{"formula": "surface decomposition of SiHCH3* to SiCH3* + H* on the Si termination of Mo3Si(110)", "xc": "RPBE//rev-vdW-DF2", "remark": "the top lies below the separated reactants or products", "forward barrier Ea,fwd, referenced to the adsorbed reactant [eV]": 0.19}
{"formula": "NH2(ads) → NH(ads) + H(ads) on HfN(100) with mixed Hf/N termination", "xc": "optB88-vdW//rev-vdW-DF2", "remark": "the same calculation in rev-vdW-DF2 missed its lab check; the program warned about an electronic state", "forward barrier Ea,fwd, referenced to the adsorbed reactant [eV]": 1.81}
{"formula": "reaction Ta(N(CH3)2)2* → Ta(CH3NCH2)(N(CH3)2)* + H* on Al-terminated Al3Ta(110)", "xc": "rev-vdW-DF2", "remark": "this method missed its lab check; the barrier may be too low, as DFT didn't follow the whole path", "forward barrier Ea,fwd, referenced to the adsorbed reactant [eV]": 0.28}
{"formula": "surface reaction Si2H6(a) → SiH3SiH2(a) + H(a) on the Si termination of CoSi2(111) in the presence of 16.1 preadsorbed Si atoms per nm²", "case": "1.12 nm² cell", "xc": "rev-vdW-DF2", "remark": "this method missed its lab check on clean surfaces' barriers", "forward barrier Ea,fwd, referenced to the adsorbed reactant [eV]": 0.57, "ETS − E(separately adsorbed products) [eV]": 1.50, "transition-state level on the energy profile, with the gas-phase reactant as zero [eV]": 0.22}
{"formula": "CH2CC* + CH* formation from CH2C(C)CH* on the (10-11) plane of ε-TaN with a terminating N layer", "xc": "r2SCAN+rVV10//rev-vdW-DF2", "remark": "the same calculation in rev-vdW-DF2 missed its lab check", "forward barrier Ea,fwd, referenced to the adsorbed reactant [eV]": 1.57}
{"formula": "reaction CH* → C* + H* on Si-terminated TiSi(210) (axes b < c < a)", "xc": "optB88-vdW//rev-vdW-DF2", "remark": "the same calculation in rev-vdW-DF2 missed its lab check", "forward barrier Ea,fwd, referenced to the adsorbed reactant [eV]": 1.51}
{"formula": "SiCl2I2* → SiCl2I* + I* on the Si-terminated C54-TiSi2(111) surface", "xc": "r2SCAN+rVV10//rev-vdW-DF2", "remark": "the same calculation in rev-vdW-DF2 missed its lab check", "forward barrier Ea,fwd, referenced to the adsorbed reactant [eV]": 0.29, "transition-state level on the energy profile, with the gas-phase reactant as zero [eV]": -0.29}
{"formula": "SiF3I* → SiF2I* + F* step on the Si-terminated RhSi(011) slab (MnP prototype, axes b < a < c)", "xc": "rev-vdW-DF2", "remark": "this method missed its lab check; further bonds break past the saddle", "forward barrier Ea,fwd, referenced to the adsorbed reactant [eV]": 0.64, "transition-state level on the energy profile, with the gas-phase reactant as zero [eV]": 0.19}
{"formula": "CH3CH(CH3)NCHCH* → CH3CH(CH3)N* + C2H2* on Ni/Si-terminated NiSi(111)", "xc": "rev-vdW-DF2", "remark": "this method missed its lab check; the surface itself rearranges", "forward barrier Ea,fwd, referenced to the adsorbed reactant [eV]": 1.34}
{"formula": "dissociation of adsorbed CHNH2 into adsorbed CNH2 and H on Mo(321)", "xc": "RPBE//rev-vdW-DF2", "forward barrier Ea,fwd, referenced to the adsorbed reactant [eV]": 0.62}
{"formula": "SiH2I(ads) → SiH2(ads) + I(ads) on CoSi(100) with mixed Co/Si termination", "xc": "optB88-vdW//rev-vdW-DF2", "remark": "the same calculation in rev-vdW-DF2 missed its lab check; the saddle has no imaginary mode on a rigid slab; the top lies below the separated reactants or products", "forward barrier Ea,fwd, referenced to the adsorbed reactant [eV]": 0.12}
{"formula": "the reaction Ru(PF3)5* → Ru(PF3)4* + PF3* on Ru(0001) precovered with 2.5 I per nm²", "case": "1.59 nm² cell", "xc": "r2SCAN+rVV10//rev-vdW-DF2", "remark": "the same calculation in rev-vdW-DF2 missed its lab check on clean surfaces' barriers; the layer has a lower arrangement that the search missed; the search may have missed a lower arrangement of the layer; the saddle is mainly another motion than the bond's breaking; a reactant or product has no intact minimum; further bonds break past the saddle", "forward barrier Ea,fwd, referenced to the adsorbed reactant [eV]": 0.34, "transition-state level on the energy profile, with the gas-phase reactant as zero [eV]": -0.63}